Calculated properties

- LiF bulk in Fm-3m, etch reaction LiF(s) + CH3OH(g) → Li(OCH3)(g) + HF(g): HSE06-D3(BJ)//r2SCAN+rVV10 (remark: only r2SCAN+rVV10 has a lab check's verdict) overall energy of reaction per atom etched 3.82 eV
- Mo(110) with an adatom, reaction Mo* + 5 CO(g) → Mo(CO)5(g) at the added Mo atom (originally bonded to 4 Mo), 1.75 nm² cell: rev-vdW-DF2//r2SCAN+rVV10 (remark: not checked against measurements) overall energy of reaction per atom etched -4.15 eV